AlCu2Ni (I-4m2, No. 119), (100) slab, film thickness 5.4 Å / GGA-PBEsol / surface energy σ: 2.00 J m⁻²
Co2RhLa6 (P-31m, No. 162), (11-20) slab, film thickness 3.5 Å / AM05 (remark: doubtful: it includes the strain energy of another functional's geometry) / surface energy σ: 1.05 J m⁻²
Al4Cu3 (R-3m, No. 166), (11-20) slab, film thickness 4.2 Å / HSE06 (remark: doubtful: it includes the strain energy of another functional's geometry) / surface energy σ: 1.25 J m⁻²
AlAu2Ti (Fm-3m, No. 225), (110) slab, film thickness 6.8 Å / r²SCAN / surface energy σ: 1.37 J m⁻²
rock-salt potassium bromide, (001) slab, film thickness 13.1 Å / HSE06 / surface energy σ: 0.11 J m⁻²
AlIn3Sb4 (P3m1, No. 156), (11-20) slab, film thickness 4.5 Å / r²SCAN / surface energy σ: 0.37 J m⁻²
Na2PtS2 (Immm), (010) surface, 9.9 Å film / r²SCAN+D3(BJ)-ATM / surface energy σ: 0.72 J m⁻²
Mo2TaTi (P4mm, No. 99), (110) slab, film thickness 6.7 Å / r²SCAN+SOC (remark: doubtful: it includes the strain energy of another functional's geometry) / surface energy σ: 2.69 J m⁻²
RhCu3Ga3 (P63/m), (0001) surface, 4.1 Å film / HISS (remark: doubtful: it includes the strain energy of another functional's geometry) / surface energy σ: 1.17 J m⁻²
TiTaW2 (F-43m), (110) surface, 4.5 Å film / r²SCAN / surface energy σ: 2.71 J m⁻²
Ag2LaSi2 (I4/mmm, No. 139), (100) slab, film thickness 8.5 Å / PET-OMat-S (machine-learned potential) / surface energy σ: 1.18 J m⁻²
In2PAs (Pmn2_1, No. 31), (100) slab, film thickness 10.6 Å / LDA (remark: doubtful: it includes the strain energy of another functional's geometry) / surface energy σ: 0.73 J m⁻²
Co (P6/mmm), (0001) surface, 4.0 Å film / GGA-PBEsol / surface energy σ: 3.09 J m⁻²; vs experimental value: Co (Fm-3m): mean surface energy = 2.282 J/m² (high temperature, near melting point)
Ga4NP2As (P3m1), (11-20) surface, 5.6 Å film / r²SCAN (remark: doubtful: the reference from which the result counts may be unsound) / surface energy σ: 0.60 J m⁻²
AlZn3 (R-3m, No. 166), (11-20) slab, film thickness 5.6 Å / LDA (remark: doubtful: it includes the strain energy of another functional's geometry) / surface energy σ: 1.42 J m⁻²
GaNi4Ta (C2/m, No. 12), (010) slab, film thickness 7.8 Å / HSEsol (remark: doubtful: it includes the strain energy of another functional's geometry) / surface energy σ: 2.61 J m⁻²
Au2Ag3 (Fdd2), (010) surface, 10.5 Å film / PET-OMAD-S (machine-learned potential) (remark: doubtful: the cells may differ in a second way, such as a distortion that only some of them made, so their differences needn't come from the stated change) / surface energy σ: 1.03 J m⁻²
Na2Fe2OSe2 (I4/mmm), (100) surface, 10.0 Å film / GGA-PBEsol / surface energy σ: 0.59 J m⁻²
GaZn2Ag (R3m, No. 160), (11-20) slab, film thickness 4.4 Å / HSE06 (remark: doubtful: it includes the strain energy of another functional's geometry) / surface energy σ: 0.75 J m⁻²
RhLiSe2 (P-3m1, No. 164), (10-10) slab, film thickness 9.8 Å / N12 / surface energy σ: 0.71 J m⁻²
Ta5Mo (P-3m1), (10-10) surface, 8.0 Å film / r²SCAN+SOC (remark: doubtful: it includes the strain energy of another functional's geometry) / surface energy σ: 3.08 J m⁻²
ScFeAl2 (P4/mmm), (110) surface, 4.1 Å film / r²SCAN / surface energy σ: 1.47 J m⁻²
Zn5TiHf4 (P4/mmm, No. 123), (101) slab, film thickness 6.3 Å / r²SCAN / surface energy σ: 2.15 J m⁻²
cristobalite-type germanium(IV) oxide (P4_12_12, No. 92), (001) slab, film thickness 9.0 Å / r²SCAN / surface energy σ: 1.69 J m⁻²
AlGaPdLa (R3m, No. 160), (11-20) slab, film thickness 8.5 Å / r²SCAN+SOC / surface energy σ: 1.27 J m⁻²
Bi2PdCa6 (P-62m, No. 189), (10-10) slab, film thickness 21.7 Å / BEEF-vdW (remark: doubtful: it includes the strain energy of another functional's geometry) / surface energy σ: 0.52 J m⁻²
RhRuNbSc (F-43m, No. 216), (110) slab, film thickness 13.4 Å / vdW-DF-cx (remark: doubtful: it includes the strain energy of another functional's geometry) / surface energy σ: 2.11 J m⁻²
AlCu2Y3 (P4/mmm, No. 123), (110) slab, film thickness 9.7 Å / SevenNet-0 (machine-learned potential) / surface energy σ: 0.83 J m⁻²
MoW5V6 (Immm, No. 71), (001) slab, film thickness 19.3 Å / r²SCAN+SOC (remark: doubtful: it includes the strain energy of another functional's geometry) / surface energy σ: 3.14 J m⁻²
Al2Au3 (Pnma, No. 62), (100) slab, film thickness 6.0 Å / r²SCAN / surface energy σ: 1.04 J m⁻²
TaWMo2C4 (P3m1), (11-20) surface, 5.8 Å film / GGA-PBEsol / surface energy σ: 3.64 J m⁻²
CsHgBrI2 (P21/m), (001) surface, 8.2 Å film / HISS (remark: doubtful: it includes the strain energy of another functional's geometry) / surface energy σ: 0.05 J m⁻²